Calculated properties

[r2SCAN molecular dynamics] clean W(110) + 4.7 H/nm², recoil ejection of H from the surface, primary knock-on atom H in the topmost position, 3 H–W bonds to the slab, directed along the normal toward vacuum, 0.85 nm² cell, 0 K (remark: not checked against measurements): estimated outward kinetic energy E_k retained by the hydrogen atom after ejection by a recoil of 3.329 eV = 0.08 eV, estimated outward kinetic energy E_k retained by the hydrogen atom after ejection by a recoil of 4.739 eV = 1.53 eV